Calculated properties

The etch step *GaF + *NH + HCl(g) → *GaF-Cl + *NH-H (HCl splitting its H-Cl bond over GaF and NH) on GaN(10-10) with each surface Ga terminated by one F and each surface N by one H (periodic slab with a lateral area of 0.99 nm²) was studied in r²SCAN+rVV10 (remark: charges from the smooth valence density), where its total Bader charge of the atoms that came from the gas (at the transition state) equals -0.10 e and its total Bader charge of the atoms that came from the gas (with the products adsorbed) equals -0.09 e.